First-principles data

transition-state theory with Eckart tunneling on ωB97M-V//ωB97X-D3(BJ) run on gas-phase protolysis Sc(Me-amd)3 + N2H4 → Sc(Me-amd)2(NH2NH) + HMe-amd, HMe-amd: N,N'-dimethylacetamidine, Me-amd: N,N'-dimethylacetamidinate (remark: this method missed its lab check on rates; overstated, as the saddle lies below the reactants) finished: log10 of the reaction probability per collision (100 °C, high-pressure limit) = -5.5, log10 of the reaction probability per collision (200 °C, high-pressure limit) = -4.1, log10 of the reaction probability per collision (300 °C, high-pressure limit) = -4.2, log10 of the reaction probability per collision (400 °C, high-pressure limit) = -4.4
transition-state theory with Eckart tunneling on ωB97M-V//ωB97X-D3(BJ) run on the gas-phase ligand exchange ZnH(C2H5) + SiH4 → ZnH2 + SiH3CH2CH3 (remark: not checked against measurements) finished: log10 of the reaction probability per collision (100 °C, high-pressure limit) = -22.6, log10 of the reaction probability per collision (200 °C, high-pressure limit) = -18.7, log10 of the reaction probability per collision (300 °C, high-pressure limit) = -16.1, log10 of the reaction probability per collision (400 °C, high-pressure limit) = -14.3
transition-state theory with Eckart tunneling on ωB97M-V//ωB97X-D3(BJ) run on gas-phase reaction Ru(OH)2Cl2 + H2O → Ru(OH)3Cl + HCl (remark: this method missed its lab check on rates; overstated, as the saddle lies below the reactants) finished: log10 of the reaction probability per collision (100 °C, high-pressure limit) = -3.7, log10 of the reaction probability per collision (200 °C, high-pressure limit) = -3.9, log10 of the reaction probability per collision (300 °C, high-pressure limit) = -4.0, log10 of the reaction probability per collision (400 °C, high-pressure limit) = -4.1
transition-state theory with Eckart tunneling on ωB97M-V//ωB97X-D3(BJ) run on gas-phase reaction SiH3N(CH3)2 + PH3 → PH2SiH3 + HN(CH3)2 (remark: this method missed its lab check on rates) finished: log10 of the reaction probability per collision (100 °C, high-pressure limit) = -23.4, log10 of the reaction probability per collision (200 °C, high-pressure limit) = -19.4, log10 of the reaction probability per collision (300 °C, high-pressure limit) = -16.8, log10 of the reaction probability per collision (400 °C, high-pressure limit) = -14.9
transition-state theory with Eckart tunneling on ωB97M-V//ωB97X-D3(BJ) run on reaction MoO2F2 + CH3CH(CH3)OH → MoO2(CH3CH(CH3)O)F + HF in the gas phase (remark: this method missed its lab check on rates) finished: log10 of the reaction probability per collision (100 °C, high-pressure limit) = -6.3, log10 of the reaction probability per collision (200 °C, high-pressure limit) = -6.3, log10 of the reaction probability per collision (300 °C, high-pressure limit) = -6.3, log10 of the reaction probability per collision (400 °C, high-pressure limit) = -6.3
transition-state theory with Eckart tunneling on ωB97M-V//ωB97X-D3(BJ) run on the gas-phase ligand exchange MoCp2Cl2 + AlH3 → MoHCpCl2 + AlH2Cp (remark: not checked against measurements; a lower saddle may exist; needs a change of spin, so may be far slower; another path, which needs no crossing of spins, may set the rate) finished: log10 of the reaction probability per collision (100 °C, triplet path, high-pressure limit) = -7.7, log10 of the reaction probability per collision (200 °C, triplet path, high-pressure limit) = -7.0, log10 of the reaction probability per collision (300 °C, triplet path, high-pressure limit) = -6.5, log10 of the reaction probability per collision (400 °C, triplet path, high-pressure limit) = -6.2
transition-state theory with Eckart tunneling on ωB97M-V//ωB97X-D3(BJ) run on gas-phase reaction MoOF4 + H2O2 → MoO(OOH)F3 + HF (remark: this method missed its lab check on rates) finished: log10 of the reaction probability per collision (100 °C, high-pressure limit) = -9.4, log10 of the reaction probability per collision (200 °C, high-pressure limit) = -8.4, log10 of the reaction probability per collision (300 °C, high-pressure limit) = -7.7, log10 of the reaction probability per collision (400 °C, high-pressure limit) = -7.2
transition-state theory with Eckart tunneling on ωB97M-V//ωB97X-D3(BJ) run on vapor-phase conversion of SiHCl3 and Ga(CH3)3 into SiHCl2CH3 and Ga(CH3)2Cl by exchange of ligands (remark: not checked against measurements) finished: log10 of the reaction probability per collision (100 °C, high-pressure limit) = -19.2, log10 of the reaction probability per collision (200 °C, high-pressure limit) = -16.4, log10 of the reaction probability per collision (300 °C, high-pressure limit) = -14.5, log10 of the reaction probability per collision (400 °C, high-pressure limit) = -13.2